Calculated properties

F on O's site in amorphous InGaZnO4 of low density (4.75 g/cm³), at an O site originally bonded to Ga at 1.82 Å, In at 2.07 Å, In at 2.17 Å by r²SCAN (remark: a learned potential made the glass; not checked against measurements; one site in one model) => V_O filling energy per ½F2 (charge 0 vacant, +1 occupied, ε_F at the CBM, negative if energy is released) -4.28 eV, V_O filling energy per ½F2 (charge +2 vacant, +1 occupied, ε_F at the CBM, negative if energy is released) -5.64 eV